Calculated properties

HfZrO4 [Pc], Al on Zr's site next to F on O's site, polar orthorhombic phase, Hf and Zr in alternate (001) planes, charge -1, spin 1/2, on the O site with 1 Hf and 2 Zr at a mean 2.11 Å, about C1 symmetry, nucleus: Al with 5 O at 1.90 to 1.98 Å and 1 F at 1.93 Å, part of the defect, 3.95 Å from the atom with the most spin | HSE06 (remark: the isotropic part lacks core polarization) | isotropic ²⁷Al hyperfine coupling a -0.56 MHz | axial ²⁷Al hyperfine coupling b (A∥ = a + 2b) -0.26 MHz
O + Ta(CH3)3Cl2 → OH + Ta(CH2)(CH3)2Cl2 (abstraction, gas phase) | CCSD(T)//ωB97X-D3(BJ) (remark: the same calculation in ωB97M-V missed its lab check on transition metals' reaction enthalpies) | reaction enthalpy at 298 K -17.4 kJ/mol
AlSb (space group F-43m) doped with 5.4×10²⁰ cm⁻³ Te occupying 3.12% of the Sb sublattice, periodic impurity array (q = 0), undoped r2SCAN+rVV10 latt. params., w/o SOC | LAK on r2SCAN geometries (remark: the same calculation in HSE06 missed its lab check) | computed change in the band gap (undoped host with as many electrons in jellium) -0.001 eV
the reaction Al(CH3)2Cl2* → Al(CH3)Cl2* + CH3* on Al-terminated NiAl(100) | harmonic transition-state theory on rev-vdW-DF2 (remark: this method missed its lab check on barriers; the barrier may be too low, as DFT didn't follow the whole path) | log10 of the forward rate constant in s⁻¹ (200 °C) 9.4 | log10 of the forward rate constant in s⁻¹ (300 °C) 9.5 | log10 of the forward rate constant in s⁻¹ (400 °C) 9.6 | log10 of the backward rate constant in s⁻¹ (300 °C, per site at unit coverages) 0.8
wurtzite AlN [P63mc], Hf on Al's site next to a vacancy of N, net spin 2 μB at charge 0 and 1 μB at charge -1 | r2SCAN + one-dimensional multiphonon theory with HSE06 coupling (remark: from an extrapolated curve; such values missed their lab check badly, and real capture can be far faster) | direct multiphonon capture cross-section at 300 K (electron capture at charge 0) 3.5e-18 cm²
amorphous SiO2 bearing OH, in a rearranged configuration, one impact of a neutral 25 eV Ar atom, impacting along the normal, in-plane distances 1.06 Å from O (2.2 Å below the top) and 1.50 Å from Si (2.4 Å below the top), at 0 K, when the force on the projectile peaks | r2SCAN molecular dynamics (remark: the total energy wasn't well conserved; one trajectory, not a mean; a learned potential made the glass) | kinetic energy of the projectile 14.64 eV
Si(100)-(2×1), with one F on each dimer atom, O atom (bonded to 2 Si of the surface; one of 2 alike) of reacted RuO4 (split into O2Ru (on Si) and 2 × O (on Si)), coverage 0.85 per nm² | HSE06 ΔSCF on r2SCAN+rVV10 geometries (remark: not checked against measurements; other products may be lower) | core-level O 1s binding-energy shift (relative to O bonded to Ru in gaseous RuO4) -1.58 eV
reaction ScBr* + H* → Sc* + HBr* on Sc/Si-terminated ScSi(010) (axes c < a < b) | harmonic transition-state theory on RPBE//rev-vdW-DF2 (remark: the path's real top is probably higher; a lower minimum lies just before the saddle; only an estimate, as no saddle converged) | log10 of the forward rate constant in s⁻¹ (200 °C, per site at unit coverages) -19.7 | log10 of the forward rate constant in s⁻¹ (300 °C, per site at unit coverages) -13.8 | log10 of the forward rate constant in s⁻¹ (400 °C, per site at unit coverages) -9.7
N on Ge's site near the interface of GeO2 on Ge(001), 4.0 Å into the Ge from interface 1 | HSE06 (remark: one site in one model; this method missed its lab check) | transition level above valence band of Ge (0/-1) 0.03 eV
cleavage of CH3CHCHC(CH3)O* into CH3CCHC(CH3)O* and H* on Al/Cu-terminated η2-CuAl(001) (setting with b shortest and a longest) | r2SCAN+rVV10//rev-vdW-DF2 (remark: not checked against measurements) | reaction energy (each species adsorbed separately) 0.99 eV
elementary step CCHCHCO* + * → CHCHC* + CO* on Ir(100) | harmonic transition-state theory on optB88-vdW//rev-vdW-DF2 (remark: the same calculation in rev-vdW-DF2 missed its lab check on barriers) | log10 of the forward rate constant in s⁻¹ (200 °C) 5.0 | log10 of the forward rate constant in s⁻¹ (300 °C) 6.5 | log10 of the forward rate constant in s⁻¹ (400 °C) 7.5 | log10 of the backward rate constant in s⁻¹ (300 °C, per site at unit coverages) -1.0
zincblende aluminum arsenide, defect pair of a vacant aluminum site and an oxygen atom occupying an arsenic lattice site, charge 0, C3v symmetry, local vibrational mode: the 3rd highest of 5, mostly of atoms other than the defect's O, 2-fold degenerate, in a phonon gap | r2SCAN (remark: the ground state's spin is unsure) | share of the mode's kinetic energy (on a nearby Al, the 4th highest in share of 4 such) 0.04